Computed values

Task: estimate the RPBE result for a single adatom of Mo on the Ru(0001) substrate capped with one pseudomorphic Pd layer (remark: the same calculation in r2SCAN+rVV10 missed its lab check on metal adatoms; functionals disagree on its spin; the added element's arrangement is assumed).
Answer: E_b of the adatom relative to the free atom (negative = bound) -2.348 eV

Q: What does PBEsol + Boltzmann transport give for a fluorite PtAl2(110) slab carrying one N adatom per surface supercell (lateral cell area of 148 Å²) (remark: the same calculation in r2SCAN missed its lab check on pure metals)?
A: The surface diffuseness 1 − p (0 = fully specular) is 0.666, the excess resistivity × film thickness per surface, thick-film limit, mean over current directions is 9.65 μΩ cm nm, the dρ/d(1/t) per surface in the thick-film limit, J ∥ [1-10] is 9.21 μΩ cm nm, the dρ/d(1/t) per surface in the thick-film limit, J ∥ [001] is 10.09 μΩ cm nm, the defect cross-section for diffuse scattering is 45.6 Å² and the defect contribution to resistivity times film thickness, relative to the clean surface and normalized to 1 defect/nm² is 6.61 μΩ cm nm.

Q: What does ωB97M-V/SMD//B3LYP-D4 give for the aqueous cleavage of the Si-O bond of C8H24O4Si4 (SMILES C[Si]1(C)O[Si](C)(C)O[Si:1](C)(C)[O:2][Si](C)(C)O1, between its mapped atoms) by acid hydrolysis with H3O⁺ (extra explicit waters: 3, etchant: 1 M, mechanism: associative) (remark: this method missed its lab check; a structure keeps a stray imaginary mode; probably too high, as the hydronium must stay beside the bond)?
A: The E_elec rel. to isolated reactants (TS1, Si-O formation/H transfer) is 17.8 kJ/mol.

Task: estimate the transition-state theory on HSE06-D3(BJ)//r²SCAN+rVV10 result for the reaction OH* + BuCCH → C6H9* + H2O (BuCCH = 1-hexyne) on a-HfO2 (6.7 OH/nm²) (1.19 nm² supercell, gas pressure 10 Pa) (remark: not checked against measurements; one patch of a glass that a learned potential made).
Answer: E_a for desorption of the gaseous product (Arrhenius, 250 °C) 0.72 eV and log10(k_des/s⁻¹) of the gaseous product at 250 °C 9.7

Task: estimate the HSE06-D3//r²SCAN+rVV10 result for HBr adsorbed on hydroxylated bixbyite In2O3(111), with 3.4 bridging OH per nm² (coverage 0.56 per nm², intact) (remark: not checked against measurements; at best metastable, as a reacted form is lower in r2SCAN+rVV10).
Answer: E_ads (negative for stable adsorption) -0.39 eV

Q: What does r²SCAN+rVV10 give for the reaction BH3(g) → BH2* + H* (dissociative adsorption; BH2 goes to the Sn atom and H to the Ge atom) at the two atoms of one dimer (bare Ge and bare Sn) on otherwise H-covered Ge(001)-2×1 (2.56 nm² cell)?
A: The length of the newly formed B-Sn bond in the product is 2.22 Å and the length of the newly formed H-Ge bond in the product is 1.55 Å.

Task: estimate the HSE06 on r²SCAN+rVV10 geometries result for GaN (wurtzite), Sc content 58.3% of cation sites (unstressed, one Sc28Ga20N48 SQS, +P to −P along the lowest unconstrained path located, 48 f.u. switched).
Answer: calculated bandgap (at the transition state) 2.6 eV

Q: What does rev-vdW-DF2 give for the surface reaction CHCHC(ads) → CHCC(ads) + H(ads) on ScSi(010) with mixed Sc/Si termination (c < a < b)?
A: The breaking C-H bond distance at the TS is 1.62 Å, the imaginary frequency of the transition state (magnitude, rigid slab) is 885 cm^-1, the net atomic Bader charges summed over the adsorbate in the transition state is -2.41 e and the ΔZPE‡ (forward) is -0.19 eV.

Q: What does PBEsol ΔSCF on r²SCAN+rVV10 geometries give for a Si atom (bonded to 4 Br) of intact adsorbed SiBr4 on bare RuAl(110) (coverage 1.00 per nm²) (remark: its lab check passed, but had no case like this; at best metastable, as a reacted form is lower)?
A: The Si 2p3/2 binding energy (referenced to the Fermi level, calibrated to one measured line) is 102.22 eV.

Q: What does r²SCAN on r²SCAN+rVV10 geometries give for a surface Ta atom (bonded to 5 N, and to P of the adsorbate; 0.6 Å below the adsorbate-free surface's top heavy atom) beside intact adsorbed PH3 on clean cubic TaN(100) in a distorted geometry (areal coverage of 0.65 per square nanometer) (remark: the thin slab distorts; the surface is metastable, as it has a lower form)?
A: The Bader atomic charge q(Ta) in the electronic ground state is 1.79 e and the Bader charge on Ta in the core-hole state, including the charge of the hole is 1.28 e.

Task: estimate the LAK result for N on O's site in a stack of amorphous HfO2 and amorphous SiO2 between TiN(001) electrodes with 1.7 more O per nm² (2.1 Å from the electrode's outer plane at interface 2 (with the amorphous SiO2), at a site bonded to 1 Si + 1 Ti, 8.6×10¹³ per cm²) (remark: one site in one model; only its sign was checked against measurements).
Answer: change in the barrier to electrons at the gate electrode (positive when the effective work function goes up) 0.12 eV

Task: estimate the HSE06 ΔSCF result for an O atom (bonded to 4 Al at 1.86 to 2.07 Å; 2.8 Å from the defect's centre; 3.8 Å into the amorphous Al2O3 from the interface at the N face (000-1) of GaN) at interstitial H (charge -1; 5.0 Å into the amorphous Al2O3 from the interface at the N face (000-1) of GaN) in a stack of Al2O3 on GaN(0001) (remark: atoms' shifts narrowly missed their lab check; one small model of the interface; the glass has partly ordered).
Answer: E_B − ⟨E_B⟩ for O 1s (average taken inside the amorphous Al2O3 without the defect) -0.86 eV

Task: estimate the LAK + Boltzmann transport with a constant relaxation time result for lithium strontium germanide (LiSr2Ge3) (Fddd) (r2SCAN-relaxed structure, a < b < c) (remark: the same calculation in r2SCAN missed its lab check on Hall coefficients for a constant mean free path; its Fermi surface is small, so slight doping could change this greatly; so anisotropic that a polycrystal's value can lie far from the mean).
Answer: ordinary Hall coefficient R_0 at 295 K in a weak field parallel to a (negative for electron-like carriers) 119 ×10⁻¹⁰ m³/C, weak-field ordinary Hall coefficient at 295 K with the magnetic field along the b axis 87.1 ×10⁻¹⁰ m³/C, ordinary weak-field Hall coefficient at 295 K with the field along the c axis (negative for electron-like carriers) -135 ×10⁻¹⁰ m³/C and ordinary Hall coefficient R_0 in the weak-field limit at 295 K, averaged over directions (negative for electron-like carriers) 23.6 ×10⁻¹⁰ m³/C

Q: What does ωB97X-D3(BJ) give for gaseous PtBr4⁺ (quartet, cation of: platinum tetrabromide) (remark: a ground state's spin is unsure)?
A: The net atomic charge of platinum in the Hirshfeld scheme is 0.34 e, the minimum Hirshfeld charge on a single Br atom is 0.13 e, the maximum Hirshfeld partial charge among the Br atoms is 0.20 e, the Pt Hirshfeld spin population is 0.61, the lowest integrated spin density on a single Br atom (Hirshfeld partitioning) is 0.54 and the highest Hirshfeld spin population among the bromine atoms is 0.66.

Q: What does rev-vdW-DF2 give for the decomposition of surface-bound CHCHCHCHCHCH to 2 surface-bound CHCHCH fragments on the Cu(111) facet?
A: The C–C distance at the transition state (breaking bond) is 2.16 Å, the imaginary frequency of the transition state (magnitude, rigid slab) is 171 cm^-1, the net atomic Bader charges summed over the adsorbate in the transition state is -1.34 e and the ΔZPE‡ (forward) is -0.09 eV.

Q: What does HSE06+D3(BJ)//r²SCAN+rVV10 give for an adsorbed Mo2 cluster on an α-cristobalite SiO2(101) slab with areal densities of 2.4 nm⁻² for OSi(CH3)3 and 2.4 nm⁻² for OH (lowest-lying isomer found, unreacted with the support) (remark: the same calculation in r2SCAN+rVV10 missed its lab check; may include a change of the surface itself; an atom lies within the surface; rests on an intact structure that is metastable against reacting with the surface)?
A: The mean adsorption energy per atom relative to free atoms (positive = exothermic) is 1.76 eV.

Q: What does r²SCAN + T-matrix give for a vacant P lattice site in cubic AlP (defect charge of +1) (remark: not checked against measurements; the defect's scattering is probably a little low; a weak resonance can come from the cell's size; a lower structure may have been missed; this charge state may not be the stable one; rough, as an atom is too loosely held to be harmonic)?
A: The ν_res for phonon scattering is 2.1 THz.

Task: estimate the r²SCAN-D4//ωB97X-D3(BJ) result for the gas-phase ion-pair formation e⁻ + Co(CO)(NO)(PH3) → Co(CO)(PH3)⁺ + NO⁻ + e⁻ (remark: not checked against measurements).
Answer: thermochemical onset at 0 K 8.65 eV

Q: What does r²SCAN+rVV10 give for SrHfO3 perovskite (coherent (111) layer, biaxial misfit strain u_m = 0%, Pnma phase) (remark: not checked against measurements)?
A: The effective CN of Hf atoms is 6, the Δr_max(Hf) from the ideal site is 0.00 Å and the Δr_max(O) from the ideal site is 0.41 Å.

Q: What does r²SCAN+rVV10 give for the reaction N-Ta(NtBu)(NEt2)2* + NH3 → N-Ta(NtBu)(NH2)(NEt2)* + HNEt2 (co-reactant's ligand exchange; following N-H* + Ta(NtBu)(NEt2)3 → N-Ta(NtBu)(NEt2)2* + HNEt2; the grafted Ta is bonded to one NH of the surface) on β-Si3N4(0001) surface with 6.0 NH2/nm² and 6.0 NH/nm² (1.50 nm² supercell) (remark: not checked against measurements)?
A: The adsorption energy prior to reaction, negative for binding is -0.58 eV, the energy of the separated products relative to the separated reactants is 0.19 eV, the overall reaction energy at the best site found, separated reactants to separated products is 0.14 eV, the reaction energy to the adsorbed product state, referenced to the separated reactants, before desorption is 0.08 eV and the ΔE_des of the gaseous product is 0.11 eV.

Task: estimate the ωB97M-V//ωB97X-D3(BJ) result for the reactant complex of the gas-phase reaction Ru(C2H5)Cp(CO)2 + HOSiH2OSiH2OH → Ru(OSiH2OSiH2OH)Cp(CO)2 + C2H6 (singlet; second reactant: a molecular model of a pair of neighbouring silanols; surface modeled: silica) (remark: not checked against measurements).
Answer: H(298 K) − ΣH(free reactants, 298 K) -29.1 kJ/mol

Q: What does LAK on r²SCAN geometries give for a Zn atom (neighbours O at 1.88, 2.02, 2.04 and 2.13 Å; H at 1.70 Å; nearest metal Zn at 2.71 Å; 1.7 Å from the defect) at interstitial H (charge 0; as H on metal; nearest metals Zn at 1.7 Å, Zn at 1.7 Å, Zn at 2.6 Å, Zn at 2.7 Å and Zn at 3.0 Å) in amorphous InGaZnO4 cooled from the melt at 270 K/ps (remark: a learned potential made the glass; the isotropic part lacks core polarization; this form is never the stable one in HSE06)?
A: The ⁶⁷Zn Fermi contact coupling constant is -19.8 MHz, the ⁶⁷Zn HFC tensor principal value of least magnitude is -6.1 MHz, the intermediate-magnitude principal value of the ⁶⁷Zn hyperfine tensor is -17.1 MHz and the ⁶⁷Zn hyperfine principal value (largest in magnitude) is -36.1 MHz.

Task: estimate the HSE06 result for chlorine incorporated in place of oxygen in an amorphous oxide of In, Ga and Zn in the atomic ratio 1:2:1 (site mean, E_F set to the CBM, μ values = ½E(Cl2) and ½E(O2)) (remark: a learned potential made the glass; not checked against measurements; some of its traps are shallow in r2SCAN, and may ionise in a larger cell).
Answer: E_f (q = -1) 2.95 eV

Task: estimate the ωB97M-V without VV10//ωB97X-D3(BJ) result for gaseous Sn(acac)2 (name: bis(acetylacetonato)tin) (remark: not checked against measurements).
Answer: mean static electronic polarizability volume α′ 26.2 Å^3

Q: What does GGA-PBEsol give for polar orthorhombic (Pca21) ZrO2 with Ge on 6.25% of the cation sites ((001) film at -2% biaxial strain, one quasi-random Zr30Ge2O64 cell, uniform polarization reversal with the polar and spacer layers swapping roles) (remark: not checked against measurements)?
A: The polarization switching barrier is 21.4 meV per formula unit, the energy difference between the reversed and initial states at fixed dopant positions is 0.0 meV per formula unit and the P_sp (half the switching charge along c) is 52.1 μC/cm2.

Q: What does ωB97M-V/C-PCM//B3LYP-D4 give for the aqueous cleavage of the Si-N bond of Si(NH2)2(OH)-NHSiH3 (a cluster model of silicon nitride) by HF2⁻ with NH4⁺ (3 further explicit waters, etchant at 1 mol/L, its parts already together, associative path) (remark: this method missed its lab check; the change with temperature is unreliable; probably overstates the barrier, as another protonated group would leave first; ωB97M-V's Si-N barriers are far below those from measured etch rates)?
A: The log10 of the reaction rate per bond in 1/s from the Eyring equation at 80 °C with the preassociated etchant complex at 1 M is 5.7.

Task: estimate the rev-vdW-DF2 result for the band of the Si-H stretch of SiH3 bonded to Si (mixed with the symmetric Si-H stretch of SiH2 bonded to Ge and Si; 3 modes per cell) at the reacting site after the step Si2H6(g) → Si2H5* + H* (at neighbouring atoms of two dimers in one row (bare Si and bare Ge)) on clean Si(001)-2×1 (2.4 nm² cell) (remark: the product may have lower forms).
Answer: mean bond length ⟨r⟩ of the stretching bonds 1.499 Å

Q: What does ωB97M-V/SMD//B3LYP-D4 give for the splitting of SiH2(GeH3)-GeH3 (model cluster for SiGe) at its Si–Ge bond by the OH⁻ anion together with the N(CH3)4⁺ cation in aqueous medium (associative route in 1 M pre-associated etchant with 3 extra explicit solvent waters) (remark: this method missed its lab check; a structure keeps a stray imaginary mode; the vibrations don't confirm a saddle; ωB97M-V's barriers for Ge and SiGe are far above those from measured etch rates)?
A: The gas-phase electronic contribution to the activation free energy at 25 °C is -60.6 kJ/mol, the continuum solvation component of the Gibbs free energy barrier at 25 °C is 39.5 kJ/mol, the ΔZPE‡ at 25 °C is 10.9 kJ/mol, the thermal enthalpy term ΔH‡_therm of the Gibbs energy of activation at 25 °C is -2.0 kJ/mol and the entropic component of the activation free energy (−TΔS, 25 °C) is 59.2 kJ/mol.

Task: estimate the ωB97M-V/SMD//B3LYP-D4 result for the Si-N cleavage reaction in silicon nitride wet etching by aqueous NH2O⁻ (model cluster Si(OH)3-NHSiH3) (extra explicit waters: 3, etchant: 1 M, mechanism: associative) (remark: this method missed its lab check).
Answer: electronic energy of the exit-channel complex relative to the separated-reactant asymptote -100.9 kJ/mol

Task: estimate the CCSD(T)//PBE0-D3(BJ) result for the gas-phase reaction Ga(NMe2)3 + H2O → Ga(NMe2)2(OH) + HNMe2 (remark: not checked against measurements).
Answer: reaction enthalpy at 298 K -20.3 kJ/mol

Task: estimate the r²SCAN+rVV10 result for the reaction MoOCl4 → MoOCl4* (between the inhibitors) at a full inhibitor layer of butanethiol (bound by BuSH → C4H9S* + ½ H2; 5.9 per nm²) on bare Mo(110) (1.54 nm² cell) (remark: not checked against measurements; the inhibitors move aside, over an unknown barrier; the top may be a constrained point on the way into the layer).
Answer: energy of the transition state with respect to the separated reactants 0.16 eV

Task: estimate the GGA-PBEsol result for Hf0.5Zr0.5O2 (polar orthorhombic Pca2₁) doped with Ba on 9.38% of the cation sublattice and charge-balanced by vacancies on 4.69% of O sites (zero stress, single Zr15Hf14Ba3O61 SQS, single domain, axis 1 ∥ long axis, axis 3 ∥ P (fluorite reference)) (remark: not checked against measurements; a more distorted form of the stress-free polar phase is lower).
Answer: e33 -2.19 C/m2, e31 0.09 C/m2, e32 -2.93 C/m2, e15 -0.14 C/m2 and e24 0.40 C/m2